Calculated properties

* YScGaN$_{3}$ (space group Imm2, no. 44): LDA formation energy -1.5 eV per atom
* InAlAsSb (space group R3m, no. 160): GGA-PBEsol formation energy -0.2 eV per atom
* Al$_{6}$N$_{5}$Sb (space group Cm, no. 8): MACE-MPA-0 (machine-learned potential) formation energy -1.0 eV per atom
* hexagonal GeSb4Te7 (space group P-3m1): rev-vdW-DF2 formation energy -0.1 eV per atom; vs observed: formation enthalpy = -135.32 kJ/mol (layered tetradymite-like, 298 K, silver-saturated, extrapolated from 455-505 K, EMF of galvanic cells)
* SrAl2B2O7 (space group R32): MACE-MPA-0+D3(BJ) (machine-learned potential) formation energy -3.0 eV per atom
* Ga$_{4}$PAsSb$_{2}$ (space group Ama2, no. 40): r²SCAN (remark: doubtful: it includes the strain energy of another functional's geometry) formation energy -0.3 eV per atom
* W3VSi5 (space group Imm2): SevenNet-0 (machine-learned potential) formation energy -0.4 eV per atom
* Ga$_{2}$ScBN$_{4}$ (space group Pm, no. 6): SevenNet-l3i5 (machine-learned potential) formation energy -0.7 eV per atom